Simulation summary

HSE06 hybrid DFT run on beta-Ga2O3 [C2/m], Br on O's site, on the O site with 3 Ga neighbours at a mean 1.91 Å, net spin 1 μB at charge +2 and 0 μB at charge +1 (remark: one charge is never the lowest (negative U); such barriers missed their lab check, and real ones can be far lower) finished: classical electron capture barrier at charge +2 from the configuration coordinate diagram = 0.97 eV